amorphous InGaZnO4 generated with a cooling rate of 270 K/ps, Ga atom (bonded to 4 O; 3.82 Å from the defect) at an O vacancy (charge +2; the missing O was bonded to 2 In and 1 Ga; nearest metals In at 2.6 Å, In at 2.6 Å, Zn at 2.8 Å, In at 2.9 Å and Ga at 3.1 Å)
functional: LAK on r2SCAN geometries
remark: such values missed their lab check; a learned potential made the glass
C_Q(⁷¹Ga): 18.3 MHz